DFT results

Compound & System & Theory & E$_{a}$ from the adsorbed reactant [eV] & Apparent activation energy relative to the gas-phase reactant [eV] \\
\hline
reaction Ir(Me-amd)(CO)2* → Ir(Me-amd)(CO)* + CO* on Ir(111) & Me-amd: N,N'-dimethylacetamidinate & RPBE//rev-vdW-DF2 & 0.82 & -0.64 \\